Computed values

[r²SCAN+D3(BJ)] monoclinic C₄H₂N₂O₄ in P2₁/c, #14, under 1.5 GPa pressure: longest C–neighbour distance in the first coordination sphere = 1.527 angstrom, relative volume change = -5.241 %
[rVV10] triclinic C₁₀H₁₀Br₂N₂ in P-1, #2, under 3 GPa pressure: longest C–neighbour distance in the first coordination sphere = 1.468 angstrom, relative volume change = -13.92 %
[HSE06+D3] monoclinic C4 O1 S5 in Pc, #7, under 2 GPa pressure: longest C–neighbour distance in the first coordination sphere = 1.720 angstrom, relative volume change = -14.98 %
[r2SCAN] orthorhombic C2 Hf1 N2 Ti3 in Pmmm, #47: longest C–neighbour distance in the first coordination sphere = 2.234 angstrom
[HSE06+D3] triclinic C₅₂H₃₂N₆ in P-1, #2, under 1 GPa pressure: longest C–neighbour distance in the first coordination sphere = 1.474 angstrom, relative volume change = -6.943 %
[HSE06+D3] monoclinic C2 Mg1 N2 Se2 in P2₁/c, #14, under 1.5 GPa pressure: longest C–neighbour distance in the first coordination sphere = 1.163 angstrom, relative volume change = -11.42 %
[r²SCAN+D3(BJ)] monoclinic C₈H₈BrNSe₂ in P2₁, #4, under 2 GPa pressure: longest C–neighbour distance in the first coordination sphere = 1.446 angstrom, relative volume change = -11.89 %
[rVV10] triclinic C₂₀H₁₂N₄NiS₈ in P-1, #2, under 2 GPa pressure: longest C–neighbour distance in the first coordination sphere = 1.501 angstrom, relative volume change = -9.441 %
[r²SCAN+rVV10] C19Cr2Fe3O19Sb2 in P-1, -3% uniaxial strain along [010]: longest C–neighbour distance in the first coordination sphere = 1.149 angstrom, average transverse strain = 0.637 %
[rVV10] monoclinic C₁₂H₂₀CoN₂O₁₂ in C2/m, #12, under 0.5 GPa pressure: longest C–neighbour distance in the first coordination sphere = 1.506 angstrom, relative volume change = -2.287 %
[HSE06+D3] triclinic C₈H₂₆Al₂N₄ in P-1, #2, under biaxial strain of +2% in the (001) plane: longest C–neighbour distance in the first coordination sphere = 1.102 angstrom
[HSE06+D3] C10H6Se2 in P-1, -1% biaxial strain in the (001) plane: longest C–neighbour distance in the first coordination sphere = 1.436 angstrom
[r2SCAN] LaZn2GeC in Cmcm, -0.8% biaxial strain in the (001) plane: longest C–neighbour distance in the first coordination sphere = 1.962 angstrom, strain along the (001) plane normal = 0.670 %
[HSE06+D3] orthorhombic carbon disulphide (CS₂) in Pbcn, #60: longest C–neighbour distance in the first coordination sphere = 1.542 angstrom
[r2SCAN] monoclinic C4 Mo1 Ti2 Zr2 in Cm, #8, under biaxial strain of -4.5% in the (001) plane: longest C–neighbour distance in the first coordination sphere = 2.357 angstrom, strain along the (001) plane normal = 2.467 %
[HSE06+D3] C2H7N3O2 in P-1: longest C–neighbour distance in the first coordination sphere = 1.095 angstrom
[r²SCAN+D3(BJ)] C2As2F12N2Te4 in P21/c, at 1 GPa: longest C–neighbour distance in the first coordination sphere = 1.155 angstrom, relative volume change = -5.357 %
[r2SCAN] Nb8Sn3AuC4 in Imm2, at 6 GPa: longest C–neighbour distance in the first coordination sphere = 2.193 angstrom, relative volume change = -3.116 %
[HSE06+D3] orthorhombic C₄H₁₂Si in Pnma, #62, under 6 GPa pressure: longest C–neighbour distance in the first coordination sphere = 1.086 angstrom, relative volume change = -26.59 %
[r2SCAN] monoclinic C1 Si4 Sn3 in Cm, #8, under 1 GPa pressure: longest C–neighbour distance in the first coordination sphere = 2.198 angstrom, relative volume change = -1.320 %
[HSE06+D3] orthorhombic carbon dioxide (CO₂) in Pbcn, #60: longest C–neighbour distance in the first coordination sphere = 1.162 angstrom
[r2SCAN] triclinic C₁₄H₁₈Br₂At₂N₂ in P-1, #2: longest C–neighbour distance in the first coordination sphere = 1.490 angstrom
[PBEsol] orthorhombic C2 Pt1 Tb1 in Amm2, #38, ε_[100] = +1%, uniaxial: longest C–neighbour distance in the first coordination sphere = 1.372 angstrom, average transverse strain = -0.101 %
[HSE06+D3] monoclinic C₄H₄Cl₂HgN₂O in P2₁/c, #14, under 4.5 GPa pressure: longest C–neighbour distance in the first coordination sphere = 1.360 angstrom, relative volume change = -17.90 %